DFT results

At the r2SCAN level, MgZrZn2 in P4/mmm shows an average Mg Bader charge of 1.53 e, an average Zr Bader charge of 1.04 e and an average Zn Bader charge of -1.29 e.

According to r2SCAN, Ti3RhGe2 in Immm has an average Ti Bader charge of 1.31 e, an average Rh Bader charge of -1.31 e and an average Ge Bader charge of -1.31 e.

At the r2SCAN level, PtAu₅Zn₈ in I4̄ shows an average Pt Bader charge of -1.05 e, an average Au Bader charge of -0.67 e and an average Zn Bader charge of 0.55 e.

At the r2SCAN level, BaRh2O4 in Pmmn shows an average Ba Bader charge of 1.58 e, an average Rh Bader charge of 1.30 e and an average O Bader charge of -1.05 e.

At the r2SCAN+rVV10 level, In₅As₃Se₃ in Pmm2 shows an average In Bader charge of 0.95 e, an average As Bader charge of -0.84 e and an average Se Bader charge of -0.75 e.

At the r2SCAN+rVV10 level, Ba2NiPt in R3m shows an average Ba Bader charge of 0.87 e, an average Ni Bader charge of -0.33 e and an average Pt Bader charge of -1.33 e.

At the r2SCAN+U level, PuPoO₄ in I4₁/amd shows an average Pu Bader charge of 2.52 e, an average Po Bader charge of 2.49 e and an average O Bader charge of -1.25 e.

At the r2SCAN+U level, NaAgPuCl₅ in C2/c shows an average Na Bader charge of 0.90 e, an average Ag Bader charge of 0.61 e, an average Pu Bader charge of 2.07 e and an average Cl Bader charge of -0.72 e.

At the r2SCAN level, Fe₄Rh in C2/m shows an average Fe Bader charge of 0.17 e and an average Rh Bader charge of -0.70 e.

At the r2SCAN level, Ba₅Mg₄In in P4/mmm shows an average Ba Bader charge of 0.95 e, an average Mg Bader charge of -0.86 e and an average In Bader charge of -1.32 e.

According to r2SCAN+U, In₃CrO₆ in P2₁/c has an average In Bader charge of 1.94 e, an average Cr Bader charge of 1.89 e and an average O Bader charge of -1.29 e.

At the r2SCAN level, CaSbF₅ in Cc shows an average Ca Bader charge of 1.71 e, an average Sb Bader charge of 2.25 e and an average F Bader charge of -0.79 e.

At the r2SCAN level, Zr₂GaAl₅ in Pbam shows an average Zr Bader charge of 0.87 e, an average Ga Bader charge of -0.98 e and an average Al Bader charge of -0.15 e.

According to r2SCAN, Sc₆MgMn₂ in Immm has an average Sc Bader charge of 0.97 e, an average Mg Bader charge of -0.89 e and an average Mn Bader charge of -2.46 e.

According to r2SCAN, Mg₂AgAl in Amm2 has an average Mg Bader charge of 1.49 e, an average Ag Bader charge of -1.98 e and an average Al Bader charge of -1.01 e.

According to r2SCAN, K3Ca4F12 in Im-3 has an average K Bader charge of 0.90 e, an average Ca Bader charge of 1.67 e and an average F Bader charge of -0.78 e.

At the r2SCAN+U level, In₂GaNpCl₆ in R3 shows an average In Bader charge of 0.81 e, an average Ga Bader charge of 0.77 e, an average Np Bader charge of 2.10 e and an average Cl Bader charge of -0.75 e.

According to r2SCAN, Ca3MgNb2O9 in P21/c has an average Ca Bader charge of 1.60 e, an average Mg Bader charge of 1.76 e, an average Nb Bader charge of 2.83 e and an average O Bader charge of -1.36 e.

At the r2SCAN level, SrPd₂SnSi in P4/nmm shows an average Sr Bader charge of 1.41 e, an average Pd Bader charge of -0.89 e, an average Sn Bader charge of 0.06 e and an average Si Bader charge of 0.30 e.

At the r2SCAN level, Y₂PdAuGa₄ in Amm2 shows an average Y Bader charge of 1.68 e, an average Pd Bader charge of -1.16 e, an average Au Bader charge of -1.42 e and an average Ga Bader charge of -0.19 e.

According to r2SCAN, FeRuRh₃ in P2₁/m has an average Fe Bader charge of 0.68 e, an average Ru Bader charge of 0.01 e and an average Rh Bader charge of -0.23 e.

According to r2SCAN+rVV10, C₃₀H₃₉N₃O₇ in P1 has an average C Bader charge of 0.32 e, an average H Bader charge of 0.07 e, an average O Bader charge of -1.20 e and an average N Bader charge of -1.28 e.

At the r2SCAN level, Sc2GaAs in Cmcm shows an average Sc Bader charge of 1.59 e, an average Ga Bader charge of -1.39 e and an average As Bader charge of -1.79 e.

According to r2SCAN, La2Ni5Pt5 in Pmmm has an average La Bader charge of 1.66 e, an average Ni Bader charge of 0.06 e and an average Pt Bader charge of -0.73 e.

At the r2SCAN level, CoRuP in Pnma shows an average Co Bader charge of 0.22 e, an average Ru Bader charge of 0.15 e and an average P Bader charge of -0.37 e.

According to r2SCAN, Li4MgPt2In in P-4m2 has an average Li Bader charge of 0.85 e, an average Mg Bader charge of 1.44 e, an average Pt Bader charge of -2.47 e and an average In Bader charge of 0.09 e.

At the r2SCAN+rVV10 level, TeS in P212121 shows an average Te Bader charge of 0.58 e and an average S Bader charge of -0.58 e.

At the r2SCAN level, CaNi₂Ga in R3̄m shows an average Ca Bader charge of 1.38 e, an average Ni Bader charge of -0.62 e and an average Ga Bader charge of -0.14 e.

According to r2SCAN, YRuRhGa₂ in I4̄m2 has an average Y Bader charge of 1.83 e, an average Ru Bader charge of -0.88 e, an average Rh Bader charge of -0.96 e and an average Ga Bader charge of 0.00 e.

At the r2SCAN+U level, Na₄MnO₄ in P1̄ shows an average Na Bader charge of 0.86 e, an average Mn Bader charge of 1.80 e and an average O Bader charge of -1.31 e.

At the r2SCAN level, Ni₃Pd₂Se₈ in C2/m shows an average Ni Bader charge of 0.48 e, an average Pd Bader charge of 0.21 e and an average Se Bader charge of -0.23 e.

According to r2SCAN+rVV10, TlUO₃Cl in P2₁/m has an average Tl Bader charge of 0.84 e, an average U Bader charge of 2.97 e, an average O Bader charge of -1.04 e and an average Cl Bader charge of -0.69 e.